Computed values

We ran PBE0-D3(BJ) on the gas-phase reaction FeCpMe(CO)2 → FeCpMe(CO) + CO and found that its r(Fe-C), leaving ligand, reactant geometry is 1.739 Å, its total Wiberg-Mayer bond order to the leaving ligand is 0.96, its compliance-based force constant of the bond that breaks is 341 N/m, its net Bader charge on the leaving group in the reactant is -0.17 e and its electronic bond dissociation energy without fragment relaxation is 185 kJ mol⁻¹. We ran PBE0-D3(BJ) on the gas-phase reaction Fe(dmbd)(CO)3 → Fe(dmbd)(CO)2 + CO (dmbd: 2,3-dimethylbutadiene) and found that its r(Fe-C), leaving ligand, reactant geometry is 1.769 Å, its total Wiberg-Mayer bond order to the leaving ligand is 0.85, its compliance-based force constant of the bond that breaks is 306 N/m, its net Bader charge on the leaving group in the reactant is -0.18 e and its electronic bond dissociation energy without fragment relaxation is 255 kJ mol⁻¹.